Formula	Symmetry	System	Method	Remark	Result
triclinic CH3N3O2Se	P-1	-	r²SCAN+D3(BJ)	-	average volume per atom 11.6 Å³/atom
TiAl4	I4/m	-	hybrid DFT (HSE06)	-	formation energy from the elements -0.23 eV atom⁻¹
Hf4C2GeZn	P-6m2	-	r²SCAN+SOC	-	formation energy from the elements -0.78 eV atom⁻¹
stannite Cu2HgSiTe4	I-42m	-2% uniaxial strain parallel to [100]	DFT-PBEsol	doubtful: the gap is so narrow that the bands may be crossed or inverted	computed electronic band gap 0.06 eV
cubic KVBr6 (potassium vanadium bromide)	F-43m	-	DFT-PBEsol	-	arithmetic mean of the Voigt and Reuss shear moduli 2.11 GPa; polycrystalline Young's modulus (Hill) 5.94 GPa; second-order elastic constant C11 12.23 GPa; second-order elastic constant C12 10.49 GPa; second-order elastic constant C44 3.75 GPa; Voigt-Reuss-Hill Poisson ratio ν_VRH 0.410
tetragonal Ni3In intermetallic	I4/mmm	-	PET-OMat-S (machine-learned potential)	-	incompressibility 156 GPa
tetragonal FePb4 intermetallic	P4/mcc	-	rVV10	-	average volume per atom 28.3 Å³/atom
CoIrSb2O8	P-1	+1.5% biaxial strain in the (010) plane	DFT (r2SCAN)	-	unit-cell parameter a 4.624 angstrom; cell length b 5.249 angstrom; c 6.059 angstrom; mass per unit volume 7.555 g/cm³; average nearest-neighbour interatomic distance 1.926 angstrom; d_max from O to its first coordination shell 2.121 angstrom